Calculations on Sr substituting for Sc in AlB2-type ScB2 (space group P6/mmm) (1 in 8) with DFT-r2SCAN yield a DOS near EF (about ±0.4 eV) of 0.283 states/eV per atom.
Calculations on ZnMg5Cd2Te8 (space group Amm2) with DFT (LDA) (remark: doubtful: it includes the strain energy of another functional's geometry) yield a ΔE_mix vs. Pmm2 CdZn3Te4 and Pmm2 CdMg3Te4 of 5.690 meV atom⁻¹.